First-principles data

[r²SCAN] marcasite-type osmium ditelluride: static permittivity = 23.3
[r2SCAN+U] MgNiGe2O6 (space group C2/c): mean on site force constant (Mg) = 154 N/m, mean on site force constant (Ni) = 193 N/m, mean on site force constant (Ge) = 597 N/m, mean on site force constant (O) = 276 N/m
[HSE06 + spin-orbit coupling] CaYCuTe3 (space group P21/m): undoped conductivity over relaxation time (600 K) = 0.00083 ×10¹⁸ per Ω m s, undoped conductivity over relaxation time (900 K) = 0.028 ×10¹⁸ per Ω m s
[r²SCAN] zinc fluorogermanate (ZnGeF6) (space group R-3, No. 148): electronic permittivity = 2.23, ionic permittivity = 3.74, refractive index = 1.49, birefringence = 0.010, reflectance below the gap = 0.039, electronic polarisability = 6.55 Å³ per formula unit
[r²SCAN] La2ZrS5 (space group Pnma, No. 62): mean longitudinal polar phonon = 34 meV
[r2SCAN+rVV10] NbS3-I (space group P-1), at 300 K: cubic forces at classical thermal displacements percent of harmonic = 15, four phonon percent of heat carrying phonons scattering = 11, tunnelling percent of conductivity = 1
[r2SCAN+U+rVV10 and HSE06] FeSn2F6 (space group P-1, No. 2): highest polar longitudinal frequency = 464 cm-1
[r²SCAN] KNd2NbO6 (space group C2/m, No. 12), T/K = 600: median free path (heat carriers) = 16 nm, median speed (heat carriers) = 2.7 km/s, median lifetime (heat carriers) = 5.1 ps